Simulation summary

Our DFT code (r²SCAN) gives BAs, doped with 10^19.75 cm⁻³ Be, grown at 900 °C with anion share 1 and 10^0 bar of hydrogen (remark: in holes, at the solubility limit) a log10 of the doping limit per cm³ of 19.52.
VASP (PBEsol with hybrid band edges) predicts that 10^18.5 cm⁻³ Zn-doped GaAs from growth at 1000 °C and anion share 0 (remark: in holes, at the solubility limit) has a log10 of the doping limit per cm³ of 19.62.
VASP (PBEsol) gives 10^20.68 cm⁻³ Be-doped GaSb from growth at 700 °C and anion share 0.92 (remark: in holes, at the solubility limit) a log10 of the doping limit per cm³ of 20.53.
VASP (PBEsol with hybrid band edges) gives germanium doped with 10^20.21 beryllium atoms/cm³ and 10^15 carbon atoms/cm³ at a growth temperature of 450 °C (remark: in holes, at the solubility limit) a log10 of the doping limit per cm³ of 13.57.
VASP (PBEsol with hybrid band edges) predicts that 10^18.4 cm⁻³ Al-doped 4H-SiC from growth at 2200 °C and anion share 1 (remark: in holes, at the solubility limit) has a log10 of the doping limit per cm³ of 18.02.
Our DFT code (r²SCAN) gives 10^19 cm⁻³ Nb-doped MoS2 from growth at 475 °C and anion share 0.1 (remark: in holes, at the solubility limit) a log10 of the doping limit per cm³ of 19.19.
VASP (PBEsol) gives Ge:Ga (N_Ga = 10^20.15 cm⁻³, T_growth = 900 °C) (remark: in holes, at the solubility limit) a log10 of the doping limit per cm³ of 20.96.
VASP (PBEsol with hybrid band edges) predicts that gallium-doped silicon with a dopant concentration of 10^19.75 cm⁻³, grown at 1200 °C under a hydrogen partial pressure of 10^−1 bar and subsequently annealed at 300 °C (remark: in holes, at the solubility limit) has a log10 of the doping limit per cm³ of 20.04.
Our DFT code (r²SCAN) predicts that 10^16.75 cm⁻³ P-doped ZnTe from growth at 1000 °C and anion share 0.2 (remark: in holes, at the solubility limit) has a log10 of the doping limit per cm³ of 20.45.
HSE (33% exact exchange) defect energies in mass action gives SnO, doped with 10^18.85 cm⁻³ Na, grown at 450 °C with anion share 1 and 10^−2.5 bar of hydrogen, annealed at 275 °C (remark: hydrogen from H2 or its compound with the anion, whichever gives it the lower chemical potential; in holes, at the solubility limit) a log10 of the doping limit per cm³ of 18.90.
VASP (PBEsol with hybrid band edges) gives GaSe, doped with 10^17.55 cm⁻³ Cd, grown at 800 °C with anion share 1 and 10^0 bar of hydrogen (remark: in holes, at the solubility limit) a log10 of the doping limit per cm³ of 16.46.
Our DFT code (r²SCAN) gives Si, doped with 10^17.9 cm⁻³ B, grown at 1200 °C (remark: in holes, at the solubility limit) a log10 of the doping limit per cm³ of 20.15.